Simulation summary

1. Rb3ReN3 (space group P21/c): an optimally tuned hybrid (PBE-based, with a spin-orbit correction) excess of the minimum direct energy gap over Eg as predicted by the optimally tuned hybrid 0.07 eV
2. monoclinic Li2ZrO3 (space group C2/c): an optimally tuned hybrid (PBE-based, with a spin-orbit correction) excess of the minimum direct energy gap over Eg as predicted by the optimally tuned hybrid 0.02 eV
3. TiSnO4 (space group Cmmm): an optimally tuned hybrid (PBE-based, with a spin-orbit correction) excess of the minimum direct energy gap over Eg as predicted by the optimally tuned hybrid 0.00 eV
4. NaBiTe2 (space group R-3m): an optimally tuned hybrid (PBE-based, with a spin-orbit correction) excess of the minimum direct energy gap over Eg as predicted by the optimally tuned hybrid 0.11 eV